At the PBEsol level, TiHf2C2N (space group I4mm) (-1.5% uniaxial strain along [110]) shows an average DOS within approximately ±0.2 eV of the Fermi level of 0.229 states/eV per atom, a strain energy per atom of 4.724 meV per atom and a stress along the uniaxial loading direction (positive for tension) of -9.004 GPa.
According to LDA, CrMnS$_2$ (space group Imm2, no. 44) (remark: doubtful: it includes the strain energy of another functional's geometry) has an E$_{form}$ of -0.36 eV/atom.
At the PBE level, YN (space group Fm-3m) (on the lattice of ScN) shows a shear modulus (VRH average) of 188.0 GPa, a Hill-averaged Young's modulus of 487.1 GPa, a single-crystal elastic constant C11 of 856.8 GPa, a single-crystal elastic constant C12 of 167.2 GPa, a single-crystal elastic constant C44 of 122.2 GPa and a Poisson's ratio from the Hill-averaged bulk and shear moduli of 0.296.
According to PBE+D3, a two-dimensional structure of GeSe (germanium(II) selenide) (-0.5% biaxial strain in its plane) (remark: doubtful) has an ionization potential (IP) of 5.31 eV.
According to HSE06@PBE, Mg3CdZn2Se6 (space group P3m1) has a calculated E$_g$ (direct) of 2.053 eV.
At the PBE level, Ni (nickel) (space group I4/mmm, no. 139) (remark: doubtful) shows an average DOS within approximately ±0.4 eV of the Fermi level of 2.152 states/eV per atom.
According to PET-OMat-S (machine-learned potential), ZrCu (space group P$\bar{6}$m2, no. 187) has an E$_{form}$ of 0.14 eV/atom.
At the PBE+D3 level, Cs$_2$Sn$_2$Cl$_3$Br$_3$ (space group P$\bar{4}$m2, no. 115) (remark: doubtful: it includes the strain energy of another functional's geometry) shows an E$_{form}$ of -1.62 eV/atom.
According to rev-vdW-DF2, GaNbSe$_2$Te$_2$ (space group P$\bar{6}$m2, no. 187) has an average DOS within approximately ±0.2 eV of the Fermi level of 1.131 states/eV per atom.
According to LDA, wurtzite gallium monophosphide (space group P6$_3$mc, no. 186) has a single-crystal elastic constant C33 of 196.5 GPa, a single-crystal elastic constant C44 of 42.35 GPa, a Poisson's ratio from the Hill-averaged bulk and shear moduli of 0.262, an empirically estimated Vickers hardness of 7.891 GPa, a polycrystalline P-wave velocity of 6.231 km s⁻¹ and a transverse wave speed c$_T$ in a polycrystalline solid of 3.541 km s⁻¹. Measurements on GaP (F-43m) find a longitudinal speed of sound of 6.32 km/s (298 K) and a transverse speed of sound of 3.75 km/s. Measurements on GaP (zincblende, F-43m) find a Poisson's ratio of 0.307 and a Knoop hardness of 964 kgf/mm², or 9.45 GPa.
According to r²SCAN, C15 TaV2 (space group Fd-3m) (remark: doubtful: the average over energy may be far from the value at the Fermi level itself, and can even change the other way) has an average DOS within approximately ±0.2 eV of the Fermi level of 1.322 states/eV per atom.
According to PBEsol, Ga2Al3PAs4 (space group I-4m2) has a lattice parameter a of 3.989 Å, a c lattice constant of 28.07 Å, a crystallographic density D$_x$ of 4.098 g/cc and a mean nearest-neighbor separation of 2.433 Å.
At the PET-OMat-S+D3(BJ) (machine-learned potential) level, BiSb3S3Te3 (space group R3m) shows a shear modulus (VRH average) of 13.90 GPa, a Hill-averaged Young's modulus of 36.39 GPa and a Poisson's ratio from the Hill-averaged bulk and shear moduli of 0.309.
According to LDA, Ba$_3$ZrHf$_2$O$_9$ (space group P4/mmm, no. 123) has a volume of 14.1 A^3/atom.
According to PBE+U, CoMnP$_2$O$_8$ (space group P2$_1$/m, no. 11) has a maximum spin magnetic moment on a single atom of 3.850 Bohr magnetons.
According to PET-OMat-S (machine-learned potential), ordered GaP$_{0.625}$As$_{0.375}$ (space group Pm, no. 6) has a lowest q = 0 optical phonon frequency ν$_{opt}$ (minus sign if imaginary) of 51.86 1/cm.
At the PBEsol level, TiSi$_2$O$_6$ (space group C2, no. 5) (-1% biaxial strain in the (100) plane) shows a lowest q = 0 optical phonon frequency ν$_{opt}$ (minus sign if imaginary) of 77.60 1/cm, an average ε$_∞$ of 2.918 and a n$_{avg}$ (long-wavelength limit, mean over directions) of 1.708.
According to PBE, Pb$_3$SnTi$_2$O$_9$ (space group P4/mmm, no. 123) (remark: without LO-TO splitting) has a highest optical phonon frequency at Γ of 725 1/cm.
According to PBE, Co$_4$TiAl$_3$ (space group Im$\bar{3}$m, no. 229) has a net spin moment of 0.10 μ_B/atom.
According to r²SCAN, NaBiSn$_2$O$_6$ (space group P4mm, no. 99) (at 4.5 GPa) has a volumetric strain of -2.919 %.
According to PBEsol, Ga$_2$S$_2$Te (space group I4$_1$md, no. 109) (+2.4% biaxial strain in the (001) plane, other dimensions held) has an average of the two in-plane principal stresses (tension taken as positive) of 1.566 GPa.
At the PBEsol level, ordered Mg$_{0.25}$Zn$_{0.75}$O (space group Amm2, no. 38) (+2% uniaxial strain along [100], other dimensions held) shows a hole eff. mass (directional harmonic avg.) of 0.654 m_0, a strain energy per atom of 3.292 meV per atom and a stress along the uniaxial loading direction (positive for tension) of 4.443 GPa.
According to MEAM (force field), 15R-carborundum (+0.5% biaxial strain in the (0001) plane) has a strain energy per atom of 0.964 meV per atom and an average of the two in-plane principal stresses (tension taken as positive) of 2.971 GPa.
According to PBEsol, TiPdSi$_2$ (space group P4/mmm, no. 123) has a calculated band-gap energy of 0.00 eV.
According to optB88-vdW, As$_2$Sb$_2$S$_3$Se$_3$ (space group R3m, no. 160) (at 1 GPa) has a volume of 23.9 A^3/atom.
At the PBE level, In$_2$ZnGe (space group Cmcm, no. 63) shows an E$_{form}$ of 0.12 eV/atom.
At the PBE level, NiSi2 (space group Fm-3m) (+5.4% shear strain between [001] and [110]) (remark: without LO-TO splitting) shows a highest optical phonon frequency at Γ of 335 1/cm.
According to MACE-MPA-0 (machine-learned potential), Sr$_2$TiSnO$_6$ (space group I4/m, no. 87) (-3% biaxial strain in the (100) plane) has a strain energy per atom of 24.22 meV per atom and an average of the two in-plane principal stresses (tension taken as positive) of -10.53 GPa.
According to rev-vdW-DF2, a sheet of GaSbTe3 has an electron affinity of 4.79 eV.
According to PBEsol, CsCl-type LaZn (space group Pm$\bar{3}$m, no. 221) has an average DOS within approximately ±0.2 eV of the Fermi level of 0.998 states/eV per atom and an average v$_F$ of 4.435 10⁵ m/s.
At the PBE level, ordered Cs$_{0.75}$Rb$_{0.25}$Cl (space group Cmmm, no. 65) (-1% uniaxial strain along [010]) shows a calculated band-gap energy of 4.98 eV.
At the PBE+D3(BJ) level, InAl$_2$P$_2$As (space group P3m1, no. 156) (+3.38% shear strain between [1-100] and [11-20]) shows an average electron effective mass of 0.37 m_0.